Crystal; Space group; System; Theory; Remark; Result
AuHg₂InS₄; #8; -; r2SCAN; -; Au-site bond length averaged over the 4 nearest neighbours 2.608 Å
Ni₃Ru; #221; keeping the RuPd₃ lattice; PBEsol; -; Debye temperature derived from elastic moduli 308.7 K
TiRh; P4/mmm; +3% uniaxial strain along [001]; TM; -; "mean magnitude of the group velocity on the Fermi surface 3.596 10⁵ m/s; E_strained − E_unstrained 6.242 meV per atom; uniaxial stress σ (positive in tension) 5.105 GPa"
W3CrO12; Cm; at 5 GPa; rSCAN; -; theoretical band gap 1.42 eV
Be₂CdS₂Se; #160; -; PET-OMAD-S (machine-learned potential); -; formation energy -0.73 eV atom⁻¹
AlAu₂GdZn; #67; -; PBE+U; -; formation energy -0.60 eV atom⁻¹
Al₂TaTi₂W₃; #5; -; PET-OMat-S (machine-learned potential); without LO-TO splitting; maximum zone-center phonon frequency (no LO-TO splitting) 322 cm-1
disodium carbonate; #194; -1.5% biaxial strain parallel to (0001); AM05; -; theoretical band gap 3.32 eV
MnCr3Ga4; P4/mmm; -; PET-OMat-S (machine-learned potential); -; formation energy 0.06 eV atom⁻¹
NpZn₃; #221; -; optPBE-vdW; not the ground state; atomic volume 20.2 Å³/atom
MoTe₆Ti₂; #12; -; r2SCAN+rVV10; doubtful; average DOS within approximately ±0.2 eV of the Fermi level 0.352 states/eV per atom
Pt₃S₄Se₆V₂; #156; -; r2SCAN+D3(BJ); -; formation energy -0.62 eV atom⁻¹
Cs2KPb2Cl8; P-1; -; AM05; doubtful: the average over energy may be far from the value at the Fermi level itself, and can even change the other way; average DOS within approximately ±0.4 eV of the Fermi level 0.321 states/eV per atom
Se₈TaW₃; #187; -; r2SCAN+rVV10; -; "unit-cell parameter a 3.345 Å; unit-cell edge length c 26.19 Å; density ρ 8.930 g/cc; average nearest-neighbor distance ⟨d_NN⟩ 2.549 Å; smallest first-neighbour distance of selenium 2.542 Å; largest Se–ligand distance in the first coordination shell 2.572 Å"
Mg₃S₆Te₂Zn₅; #156; -; PET-OMAD-S (machine-learned potential); -; bulk modulus K 58 GPa
Pd5Au2Cu; I4/mmm; +1.5% uniaxial strain along [100]; SevenNet-0 (machine-learned potential); -; "E_strained − E_unstrained 0.915 meV per atom; uniaxial stress σ (positive in tension) 1.168 GPa"
CrNbO₆Sr₂; #12; AFM, alternating (110) planes; r2SCAN; -; maximum spin magnetic moment on a single atom 2.709 Bohr magnetons
α-La₂O₆W; -; -0.75% biaxial strain parallel to (001); PBEsol; without LO-TO splitting; maximum zone-center phonon frequency (no LO-TO splitting) 880 cm-1
MgIn2SiO6; R-3; -; r2SCAN; -; m_e* 0.31 m₀
Ag₂HgS₄Si; #31; -3% biaxial strain parallel to (001); HSE06; -; "threshold energy for strong absorption (10 per micrometer) 3.278 eV; spectral reflectance at 589 nm 19.75 %; RI at 589 nm 2.599; extinction coefficient at 589 nm 0.037; RI at 193 nm 2.413; extinction coefficient at 193 nm 1.273"
Mo₂O₈PbSr; #82; [001] axis strained uniaxially by +0.8%; OFR2; -; "E_strained − E_unstrained 0.162 meV per atom; uniaxial stress σ (positive in tension) 0.576 GPa"
V2N; P42/mnm; -; SCAN; -; atomic volume 10.5 Å³/atom
Ta8Si; I4/mmm; -; r2SCAN; -; average DOS within approximately ±0.2 eV of the Fermi level 0.782 states/eV per atom
Ni₃Ru₄; #139; -; r2SCAN; -; average DOS within approximately ±0.2 eV of the Fermi level 1.282 states/eV per atom
Fe₃RhSi₄; #146; -; HSE12s; -; total magnetic moment per atom 0.88 μB per atom
RhAlCu2; Pmm2; -3% biaxial strain in the (001) plane; optPBE-vdW; -; "average DOS within approximately ±0.2 eV of the Fermi level 0.425 states/eV per atom; E_strained − E_unstrained 19.34 meV per atom; average in-plane stress (tensile positive) -7.722 GPa"
In4Al3P5As2; R3m; +1% uniaxial strain along [11-20]; HSE06; -; "unit-cell edge length c 69.95 Å; density ρ 4.149 g/cc; average nearest-neighbor distance ⟨d_NN⟩ 2.454 Å; smallest first-neighbour distance of arsenic 2.443 Å; largest As–ligand distance in the first coordination shell 2.640 Å; average transverse strain -0.266 %"
Al₉Co₂Sr; #191; -; BEEF-vdW; -; average DOS within approximately ±0.4 eV of the Fermi level 0.203 states/eV per atom
Mg₅Pt₃; #65; -; optPBE-vdW; -; average DOS within approximately ±0.2 eV of the Fermi level 0.317 states/eV per atom
PSc₅Se₄; #87; [100] axis strained uniaxially by +1.6%; MACE-MPA-0 (machine-learned potential); -; atomic volume 20.4 Å³/atom
C₆H₁₄N₂; #14; +0.75% biaxial strain parallel to (001); r2SCAN+D3(BJ); -; theoretical band gap 4.91 eV
CoInRuZr; #216; -; HSE06; -; min. optical phonon freq. at Γ (imag. as negative) 193.6 cm-1